Calculations on BrCsGeI2 (#47) with DFT-PBEsol yield an electron effective mass of 0.19 m0.